{"compound": "O diffusing outward at the Ru(10-10) surface", "system": "1.4 O atoms/nm², from its most stable site 2.15 to 4.3 Å deep to that up to 2.15 Å deep", "method": "RPBE on rescaled rev-vdW-DF2 geometries", "remark": "not checked against measurements; not the effective barrier, as the route passes a lower minimum that would trap the atom", "saddle-point energy relative to the initial site, ZPE not included [eV]": 1.41}
{"compound": "outward diffusion of Cl at the Co/Si-terminated CoSi(100) surface", "system": "1.3 Cl atoms/nm², from its most stable site 2.15 to 4.3 Å deep to that on the surface", "method": "r²SCAN+rVV10 on rescaled rev-vdW-DF2 geometries", "remark": "not checked against measurements; the slab may have a lower magnetic state; metastable, as a structure with a displaced host atom lies over 1 eV lower; a lower route may have been missed; the saddle leads to a state with a displaced host atom; not the effective barrier, as the route passes a lower minimum that would trap the atom", "saddle-point energy relative to the initial site, ZPE not included [eV]": 0.12}
{"compound": "outward hopping of H atoms at the RhAl(110) surface with Al/Rh termination", "system": "the most weakly bound atom of an adsorbed layer of 10.6 H atoms/nm² (8 per cell), with the others left on the surface, from its most stable site 2.15 to 4.3 Å deep to that up to 2.15 Å deep", "method": "BEEF-vdW on rescaled rev-vdW-DF2 geometries", "remark": "not checked against measurements; not the effective barrier, as the route passes a lower minimum that would trap the atom", "saddle-point energy relative to the initial site, ZPE not included [eV]": 0.15}
{"compound": "F migration at Rh(100) (toward the bulk)", "system": "the most weakly bound atom of an adsorbed layer of 10.4 F atoms/nm² (6 per cell), with the others left on the surface, from its most stable site up to 2.15 Å deep to that 2.15 to 4.3 Å deep", "method": "rev-vdW-DF2", "remark": "not checked against measurements; metastable, as a structure with another adatom moved lies lower; the saddle leads to a state with a displaced host atom; the saddle leads to a state with another adatom moved; not the effective barrier, as the route passes a lower minimum that would trap the atom", "saddle-point energy relative to the initial site, ZPE not included [eV]": 2.64}
{"compound": "O diffusing outward at the Ir(100) surface", "system": "1.7 O atoms/nm², from its most stable site 2.15 to 4.3 Å deep to that up to 2.15 Å deep", "method": "BEEF-vdW on rescaled rev-vdW-DF2 geometries", "remark": "not checked against measurements; the real surface reconstructs, unlike this one; the saddle leads to a state with a displaced host atom; not the effective barrier, as the route passes a lower minimum that would trap the atom", "saddle-point energy relative to the initial site, ZPE not included [eV]": 0.83}
{"compound": "inward diffusion of O at the Cu(100) surface", "system": "the most weakly bound atom of an adsorbed layer of 5.1 O atoms/nm² (3 per cell), with the others left on the surface, from its most stable site up to 2.15 Å deep to that 2.15 to 4.3 Å deep", "method": "RPBE on rescaled rev-vdW-DF2 geometries", "remark": "not checked against measurements; not the effective barrier, as the route passes a lower minimum that would trap the atom", "saddle-point energy relative to the initial site, ZPE not included [eV]": 0.76}
{"compound": "outward hopping of S atoms at the NiSi(111) surface with Ni/Si termination", "system": "axes b < a < c, 1.3 S atoms/nm², from its most stable site 2.15 to 4.3 Å deep to that up to 2.15 Å deep", "method": "BEEF-vdW on rescaled rev-vdW-DF2 geometries", "remark": "not checked against measurements; a host atom moved far off its site; metastable, as a structure with a displaced host atom lies over 1 eV lower; the saddle leads to a state with a displaced host atom; not the effective barrier, as the route passes a lower minimum that would trap the atom", "saddle-point energy relative to the initial site, ZPE not included [eV]": -0.02}
{"compound": "outward hopping of F atoms at the CoSi2(110) surface with Co/Si termination", "system": "the most weakly bound atom of an adsorbed layer of 9.9 F atoms/nm² (8 per cell), with the others left on the surface, from its most stable site up to 2.15 Å deep to that on the surface", "method": "rev-vdW-DF2", "remark": "not checked against measurements; the shallow and deep sites lie at nearly one depth; the layer reconstructs the surface, and other reconstructions may be lower; the saddle leads to a state with another adatom moved; not the effective barrier, as the route passes a lower minimum that would trap the atom", "saddle-point energy relative to the initial site, ZPE not included [eV]": 0.19}
{"compound": "outward diffusion of O at the Al-terminated θ-CuAl2(001) surface", "system": "the most weakly bound atom of an adsorbed layer of 5.5 O atoms/nm² (4 per cell), with the others left on the surface, from its most stable site 2.15 to 5 Å deep to that up to 2.15 Å deep", "method": "BEEF-vdW on rescaled rev-vdW-DF2 geometries", "remark": "not checked against measurements; not the effective barrier, as the route passes a lower minimum that would trap the atom", "saddle-point energy relative to the initial site, ZPE not included [eV]": 1.29}
{"compound": "penetration of atomic fluorine into the silicon-terminated (112) surface of tetragonal-phase MoSi2", "system": "the most weakly bound atom of an adsorbed layer of 4.8 F atoms/nm² (4 per cell), with the others left on the surface, from its most stable site up to 2.15 Å deep to that 2.15 to 4.3 Å deep", "method": "r²SCAN+rVV10 on rescaled rev-vdW-DF2 geometries", "remark": "not checked against measurements; a host atom moved far off its site; not the effective barrier, as the route passes a lower minimum that would trap the atom", "saddle-point energy relative to the initial site, ZPE not included [eV]": 3.33}
{"compound": "fluorine in-diffusion at the N-terminated ε-TaN(10-11) surface", "system": "1.2 F atoms/nm², from its most stable site up to 2.15 Å deep to that 2.15 to 4.3 Å deep", "method": "rev-vdW-DF2", "remark": "not checked against measurements; metastable, as a structure with a displaced host atom lies lower; the saddle leads to a state with a displaced host atom; not the effective barrier, as the route passes a lower minimum that would trap the atom", "saddle-point energy relative to the initial site, ZPE not included [eV]": 2.47}
{"compound": "inward diffusion of O at the Al/Ir-terminated IrAl(110) surface", "system": "the most weakly bound atom of an adsorbed layer of 5.9 O atoms/nm² (3 per cell), with the others left on the surface, from its most stable site up to 2.15 Å deep to that 2.15 to 4.3 Å deep", "method": "RPBE on rescaled rev-vdW-DF2 geometries", "remark": "not checked against measurements; metastable, as a structure with another adatom moved lies lower; the saddle leads to a state with another adatom moved; not the effective barrier, as the route passes a lower minimum that would trap the atom", "saddle-point energy relative to the initial site, ZPE not included [eV]": 1.66}
{"compound": "outward diffusion of Si at the Ta(110) surface", "system": "1.6 Si atoms/nm², from its most stable site 2.15 to 4.3 Å deep to that on the surface", "method": "rev-vdW-DF2", "remark": "not checked against measurements; metastable, as a structure with a displaced host atom lies over 1 eV lower; the saddle leads to a state with a displaced host atom; not the effective barrier, as the route passes a lower minimum that would trap the atom", "saddle-point energy relative to the initial site, ZPE not included [eV]": 1.19}
{"compound": "penetration of atomic fluorine into the aluminum-terminated (100) surface of RuAl", "system": "the most weakly bound atom of an adsorbed layer of 5.6 F atoms/nm² (4 per cell), with the others left on the surface, from its most stable site up to 2.15 Å deep to that 2.15 to 4.3 Å deep", "method": "RPBE on rescaled rev-vdW-DF2 geometries", "remark": "not checked against measurements; the shallow and deep sites lie at nearly one depth; metastable, as a structure with another adatom moved lies lower; the saddle leads to a state with another adatom moved; not the effective barrier, as the route passes a lower minimum that would trap the atom", "saddle-point energy relative to the initial site, ZPE not included [eV]": 0.13}
{"compound": "O diffusion away from the bulk at the Al-terminated NiAl(100) surface", "system": "the most weakly bound atom of an adsorbed layer of 10.6 O atoms/nm² (7 per cell), with the others left on the surface, from its most stable site 2.15 to 4.3 Å deep to that up to 2.15 Å deep", "method": "rev-vdW-DF2", "remark": "not checked against measurements; the layer reconstructs the surface, and other reconstructions may be lower; a whole plane shifted sideways, so it may depend on the slab's size; metastable, as a structure with another adatom moved lies lower; the saddle leads to a state with a displaced host atom; not the effective barrier, as the route passes a lower minimum that would trap the atom", "saddle-point energy relative to the initial site, ZPE not included [eV]": 0.02}
{"compound": "carbon in-diffusion at the Ru/Si-terminated CsCl-type RuSi(110) surface", "system": "1.4 C atoms/nm², from its most stable site up to 2.15 Å deep to that 2.15 to 4.3 Å deep", "method": "RPBE on rescaled rev-vdW-DF2 geometries", "remark": "not checked against measurements; not the effective barrier, as the route passes a lower minimum that would trap the atom", "saddle-point energy relative to the initial site, ZPE not included [eV]": 1.93}